According to LAK on r2SCAN+rVV10 geometries, HfS2 (P-3m1) with Cl on 1.04% of the S sites (3.1×10²⁰ cm⁻³) (bulk layered crystal, periodic array of neutral dopants, at the undoped r2SCAN+rVV10 lattice, no spin-orbit coupling) (remark: the same calculation in HSE06 missed its lab check) has an electron Drude effective mass of 0.724 mₑ and a plasma energy E_p without background dielectric screening of 0.769 eV.
According to harmonic transition-state theory on RPBE//rev-vdW-DF2, the elementary step Al(CH2CHCH2)(C2H5)* + * → Al(C2H5)* + CH2CHCH2* on Al-terminated Ni2Al3(10-11) (remark: the saddle has no imaginary mode on a rigid slab) has a log10 k_f(200 °C) in s⁻¹ of 12.6, a log10 k_f(300 °C) in s⁻¹ of 12.6, a log10 k_f(400 °C) in s⁻¹ of 12.6 and a log10 of the reverse reaction rate per site in s⁻¹ at unit coverages and 300 °C of 6.2.
At the r2SCAN+rVV10 on rev-vdW-DF2 geometries level, an ordered monolayer of the thiol C8H18S (R-SH → RS* + ½ H2, R = octyl) on pristine (111) facet of Ni (3.85 molecules per nm², 1 per cell) (remark: not checked against measurements; uncertain by about 0.2 μB) shows a coating-induced spin moment change of the ferromagnetic slab of -0.2 μB per molecule.
At the HISS + transition-state theory with a kT/h prefactor level, an O vacancy near the interface of amorphous HfO2 on amorphous InGaZn4O7 (5.4 Å into the amorphous HfO2 from interface 1, total charge +2, reaction: H in the O vacancy + H on a nearby anion → the vacancy + H2) (remark: one path at one site in one model; the vacancy has moved by the end; not checked against measurements) shows a log10 k_−1 (k_−1 in s⁻¹, reverse step, ZPE-corrected) at 125 °C of 8.5 and a log10 k_−1 (k_−1 in s⁻¹, reverse step, ZPE-corrected) at 400 °C of 10.5.
According to PBEsol ΔSCF on HSE06 geometries, a C atom (bonded to 4 Si at 1.82 to 2.00 Å; 2.0 Å from the defect's centre; 0.3 Å into the 4H-SiC from the interface) at a Si dangling bond (backed by three C) (charge -1; at the interface) in a stack of SiO2/4H-SiC(1-100) (remark: atoms' shifts narrowly missed their lab check; one small model of the interface) has a change in the same atom's C 1s binding energy on introducing the defect of -0.92 eV, a C 1s initial-state shift referenced to the same atom without the defect of -0.78 eV and a final-state contribution to the C 1s core-level shift relative to the same atom without the defect of -0.14 eV.
According to rev-vdW-DF2, an ordered monolayer of the sulfonic acid C8H18O3S (R-SO3H → RSO3* + H*, R = octyl, H* on a surface anion) on bare Ga2O3(010) in its β phase (4.37 molecules per nm², 3 per cell) (remark: not checked against measurements; the uncoated surface has a lower, rebuilt form) has an energy change per molecule on reaction of the gas with the uncoated surface (negative if energy is released) of -3.26 eV and a reaction energy per unit area relative to the uncoated surface and gas-phase molecules (negative = favorable) of -14.2 eV/nm².
According to RPBE on r2SCAN geometries, vacancy-mediated Ir diffusion in hexagonal titanium diboride [#191] (on Ti's site, paired with a vacancy of Ti) (remark: not checked against measurements; may not be converged with the cell's size) has an E_b(solute–vacancy), with E_b > 0 for attraction of 0.85 eV.
According to r2SCAN+rVV10, an O vacancy near the interface of GeO2 on Ge(001) (model 2) (1.5 Å into the Ge from interface 1, total charge 0, reaction: Ge-Ge + H2 → Ge-H + H-Ge) (remark: one path at one site in one model; not checked against measurements) has an activation energy of the forward reaction of 2.46 eV.
At the TASK level, an In vacancy with added 2 H near the interface of amorphous Al2O3 on bixbyite In2O3(001) (3.7 Å into the bixbyite In2O3 from interface 1) (remark: one site in one model; a metastable level in HSE06; the same calculation in HSE06 missed its lab check) shows an ε(+2/+1) − E_VBM of bixbyite In2O3 of 0.26 eV.
According to GGA-PBEsol, the band of the Mo-F stretch of F bonded to Mo and Rh (the higher in wavenumber of 2 such; one mode per cell) at the reacting site after the step MoF6 → MoF5* + F* on bare Rh(111) (1.0 nm² cell) (remark: the product may have lower forms) has an average length of the bonds undergoing the stretching vibration of 1.938 Å.
At the GGA-PBEsol level, diffusion of Sn along the (11-22)[1-100] symmetric tilt GB in hcp Ru (remark: the same calculation in r2SCAN missed its lab check) shows a segregation energy referenced to the solute's lowest-energy site in bulk Ru (negative values favor segregation) of -0.58 eV.
According to r2SCAN+rVV10, the etch step (*O)Si(CH3)3 + HF(g) + MeOH(g) → (*O)SiF(CH3)2 + CH3OH(g) + CH4(g) (HF replacing CH3, with MeOH as the proton's relay) on SiO2(101) (α-cristobalite) with a trimethylsilyl (TMS) coverage of 2.4 nm⁻², bound through O, and an OH coverage of 2.4 nm⁻² (1.63 nm² cell) (remark: this method missed its lab check on barriers) has an intrinsic activation energy (relative to the adsorbed reactant) of 2.20 eV, a transition-state energy vs. reactants at infinite separation of 0.84 eV and an energy barrier of the back reaction from the adsorbed products of 3.63 eV.
According to r2SCAN+rVV10//rev-vdW-DF2, the reaction Ir(cod)(Cp)* → Ir(Cp)* + cod* on Ir(211) (cod: 1,5-cyclooctadiene) (remark: this method puts whole depositions too far uphill; an adsorbate's ring lies on the surface, and has nearly left its metal) has a ΔE_rxn (species adsorbed separately) of -1.91 eV.
According to r2SCAN ΔSCF on r2SCAN+rVV10 geometries, a Cl atom (in Cl4Ta; bonded to Ta, and to In of the surface; Cl-Ta 2.85 Å, Cl-surface In 2.52 Å) of reacted TaCl5 (split into Cl4Ta (on In and O) and Cl (on In)) on bare bixbyite In2O3(111) (coverage 0.56 per nm²) (remark: not checked against measurements; other products may be lower) has a Cl 2p3/2 CLS relative to gas-phase TaCl5 (Cl bonded to Ta, averaged over 5 atoms) of -2.52 eV, a ΔBE_i(Cl 2p3/2) vs. gas-phase TaCl5 (Cl bonded to Ta), mean over 5 such atoms of -1.43 eV and a final-state (screening) contribution to the Cl 2p3/2 binding-energy shift relative to Cl bonded to Ta in gaseous TaCl5, averaged over 5 such atoms of -1.09 eV.
According to r²SCAN, an In atom (bonded to 5 O; 2.82 Å from the defect) at an O vacancy (charge 0; the missing O was bonded to 3 In and 1 Ga; nearest metals Ga at 1.5 Å, In at 2.2 Å, In at 2.2 Å, In at 2.8 Å and In at 3.6 Å) in amorphous In-Ga-Zn oxide (In:Ga:Zn = 10:1:1) (remark: not checked against measurements; a learned potential made the glass; the structure isn't a minimum in HSE06; includes a lasting rearrangement of the glass; with the core hole its sign may differ) has an initial-state contribution to the In 1s binding energy shift from the average over In atoms in the defect-free film of 0.53 eV and an initial-state chemical shift of the In 1s XPS binding energy from the same atom's defect-free value of -0.29 eV.
According to r²SCAN, substitutional In next to substitutional In in silicon (in its lowest form at each charge) has a minimum eigenvalue of the elastic dipole tensor P(q = -1), electron chemical potential at the VBM (positive for a defect that expands the host) of 7.3 eV, an intermediate principal component of the defect elastic dipole in charge state -1, Fermi energy at the valence-band maximum, positive for a defect that expands the host of 16.6 eV and a largest principal value of the elastic dipole tensor in charge state -1 with the Fermi level at the VBM (positive for lattice expansion) of 16.6 eV.
At the r²SCAN level, GaN (space group P6_3mc) doped with 6.1×10²⁰ cm⁻³ of B replacing 1.39% of the Ga atoms (periodic array of neutral dopants, at the undoped r2SCAN lattice, no spin-orbit coupling) (remark: the same calculation in HSE06 missed its lab check) shows a calculated change in the gap between the host-like VBM and CBM on doping of -0.022 eV.
At the RPBE on r2SCAN geometries level, vacancy-mediated La diffusion in orthorhombic titanium disilicide [#63] (on Si's site, paired with a vacancy of Si, axes a < c < b) (remark: not checked against measurements) shows an E_b(solute–vacancy), with E_b > 0 for attraction of 2.37 eV.
According to G0W0@ωB97X-D3(BJ)//ωB97X-D3(BJ), gaseous GeF4(PMe3) (name: tetrafluoro(trimethylphosphine)germanium) has a BE of occupied level 7 (levels counted from the highest, degeneracies grouped) of 15.5 eV, a BE of occupied level 8 (levels counted from the highest, degeneracies grouped) of 15.6 eV, a BE of occupied level 9 (levels counted from the highest, degeneracies grouped) of 16.2 eV, a BE of occupied level 10 (levels counted from the highest, degeneracies grouped) of 16.2 eV, a BE of occupied level 11 (levels counted from the highest, degeneracies grouped) of 16.8 eV and a BE of occupied level 12 (levels counted from the highest, degeneracies grouped) of 18.6 eV.
According to r2SCAN+rVV10, polar orthorhombic (Pca21) HfO2 with Y on 3.12% of the cation sites and V on 3.12% of the cation sites (stress-free, one quasi-random Hf30YVO64 cell) has an orientationally averaged static dielectric constant, clamped cell of 23.8, a static dielectric tensor component ε_11 at fixed strain, with 1 along the long axis a of 21.5, a static dielectric constant along b at fixed strain of 25.3 and a static dielectric tensor component ε_33 at fixed strain, with 3 along the polar axis c of 24.5.
At the r2SCAN molecular dynamics level, the recoil ejection of ZnBr from the surface of OH-terminated a-InGaZnO4, reconstructed, with 6.9 Br/nm² substituted for OH (kick along the outward normal to the group ZnBr as a whole with ligands that it shared with its neighbours, which has 2 Zn-O, 1 Zn-Br, 1 Br-In and 1 Br-Zn bonds to the surface and whose Zn lies 1.66 Å below the highest atom, 1.16 nm² cell at 0 K) (remark: not checked against measurements; may be off, as the trajectory didn't conserve energy well; it passes close to another atom; a learned potential made the glass; the threshold for a recoil of one of its atoms alone could be quite different) shows a recoil energy threshold for removal of Zn as ZnBr2 of 4.53 eV.
At the harmonic transition-state theory on optB88-vdW//rev-vdW-DF2 level, the reaction Mo((CH3)3CN)2Cl2* → Mo(CH3C(CH2)(CH3)N)((CH3)3CN)Cl2* + H* on Mo(110) precovered with 6.8 Cl per nm² (1.75 nm² cell) (remark: the same calculation in rev-vdW-DF2 missed its lab check on clean surfaces' barriers; a ligand has nearly left the adsorbed molecule; may be too fast, as any rise to the separated fragments isn't counted) shows a log10 k_f(200 °C) in s⁻¹ of 2.9, a log10 k_f(300 °C) in s⁻¹ of 4.5 and a log10 k_f(400 °C) in s⁻¹ of 5.7.
According to r2SCAN+rVV10, 2H-MoTe2 (P63/mmc) with Hf on 4.17% of the Mo sites (5.4×10²⁰ cm⁻³) (bulk layered crystal, periodic array of neutral dopants, at the undoped r2SCAN+rVV10 lattice, a competing form, site symmetry -6m2) (remark: not checked against measurements) has a relative energy with respect to the preferred configuration with site symmetry mm2 of 0.06 eV, a ⟨d_NN⟩ around Hf of 2.821 Å, a displacement of the Hf atom from its ideal lattice site of 0.00 Å and a spin magnetic moment per dopant atom of 1.96 Bohr magnetons.
At the HSE06-D3(BJ)//r2SCAN+rVV10 with a ωB97M-V cluster correction level, the etch step (*Ge)3GeCl + HCl(g) → (*Ge)2GeCl2 + *GeH (HCl breaking the Ge-Ge back bond) on Ge(111), with one H on each top Ge atom (1.25 nm² cell) (remark: r2SCAN+rVV10 missed its lab check on barriers) shows an energy barrier from the adsorbed reactants to the transition state of 2.29 eV, a relative TS energy (separated reactants = 0) of 2.06 eV and an activation energy of the reverse reaction of 1.58 eV.
According to rev-vdW-DF2, Cu(CH3CH(CH3)NC(CH2)NCH(CH3)CH3) adsorbed on Al/Cu-terminated η2-CuAl(001) (axes b < c < a) has a d_min(Cu–Al), adsorbate Cu to surface Al of 2.39 Å, a shortest Cu(adsorbate)–Cu(surface) bond length of 2.53 Å, a d_min(C–Al), adsorbate C to surface Al of 2.14 Å, a d_min(N–Al), adsorbate N to surface Al of 2.08 Å, a r_max(C–C), adsorbate-internal bonds of 1.53 Å and a maximum C–N bond distance in the adsorbate of 1.52 Å.
At the TASK on r2SCAN geometries level, InAs (F-43m) with Ca on 6.25% of the In sites (1.1×10²¹ cm⁻³) (periodic array of neutral dopants, at the undoped r2SCAN+rVV10 lattice, no spin-orbit coupling) (remark: the same calculation in HSE06 missed its lab check) shows a blue shift of the absorption edge of 0.782 eV, a free-hole optical mass m_opt of 0.646 mₑ and a plasma energy E_p without background dielectric screening of 1.54 eV.
According to HSE06, vacancy-mediated Fe diffusion on the Y sublattice in C-type yttrium oxide (path: the lowest for long-range travel, charge -3) (remark: a rival form or path lies close; the supercell may bias an open shell's anisotropy; not checked against measurements) has a lowest principal value of the migration dipole tensor, P_saddle − ⟨P_ground⟩ with the ground state averaged over its orientations (positive when it dilates the lattice) of -12.2 eV, a middle principal value of the elastic dipole difference between the transition state and the orientational average of the ground state, positive for expansion of -4.0 eV and a highest principal value of the activation elastic dipole tensor (saddle point minus orientation-averaged ground state, positive for expansion) of 7.0 eV.
According to DD-PBE0 on HSE06 geometries, In on the P site in indium phosphide (charge +3, spin 1/2, about Cs symmetry, nucleus: In with 3 In at 2.87 to 3.06 Å and 2 P at 3.00 to 3.30 Å, part of the defect and with the most spin) (remark: this charge is never the stable one; the isotropic part lacks core polarization) has an isotropic part of the ¹¹⁵In hyperfine interaction of -360 MHz and a ¹¹⁵In anisotropic HF coupling A_aniso (A∥ = A_iso + 2A_aniso) of 136 MHz.
According to binary-encounter-Bethe (BEB) theory on G0W0 levels//ωB97X-D3(BJ), gaseous CuCp(NMe3) (name: (cyclopentadienyl)(trimethylamine)copper) (remark: not checked against measurements) has a peak electron-impact total ionization cross section (TICS) of 28.2 Å² and an electron ionization (EI) cross-section peak energy of 81 eV.
According to harmonic transition-state theory on r2SCAN+rVV10//rev-vdW-DF2, the reaction Ti(N(CH3)2)3(NH3)(Cp)* → Ti(N(CH3)2)3(Cp)* + NH3* on N/Ti-terminated TiN(100) (remark: the same calculation in rev-vdW-DF2 missed its lab check on barriers; only an estimate, as no saddle converged) has a log10 of the reverse reaction rate per site in s⁻¹ at unit coverages and 300 °C of 6.8.
According to r2SCAN+rVV10 + transition-state theory with a kT/h prefactor, an O vacancy near the interface of SiO2 on the polar faces of GaN (3.0 Å into the amorphous SiO2 from interface 1, the Ga face, (0001), of GaN against SiO2, total charge 0, reaction: among the atoms of Si-Si + HF, a step that breaks Ga-F, Si-Si and O-H and forms Ga-H, Si-F and Si-F) (remark: one path at one site in one model; a more direct path may be much lower; more than one step, with one saddle converged; not checked against measurements) has a log₁₀ of the forward reaction rate (s⁻¹) including zero-point energy at 125 °C of -2.4, a log₁₀ of the forward reaction rate (s⁻¹) including zero-point energy at 400 °C of 4.1, a log10 k_−1 (k_−1 in s⁻¹, reverse step, ZPE-corrected) at 125 °C of -18.7 and a log10 k_−1 (k_−1 in s⁻¹, reverse step, ZPE-corrected) at 400 °C of -5.6.
According to LC-ωPBE-D3(BJ)/SMD//B3LYP-D4, the aqueous cleavage of the Ge-O bond of Ge(OH)3-OSiH3 (a cluster model of SiGe's oxide) by acid hydrolysis with H3O⁺ (4 further explicit waters, etchant at 1 mol/L, associative path) (remark: this method missed its lab check; in ωB97M-V/SMD it lies below a neighboring minimum, so is no barrier from that side; probably too high, as the hydronium must stay beside the bond) has a Gibbs energy ΔG of transition state 3 (hydrogen transfer step) with respect to infinitely separated reactants at 25 °C of 53.2 kJ/mol and a ΔG(isolated reactants → Ge–O cleavage TS4) at 25 °C of 57.9 kJ/mol.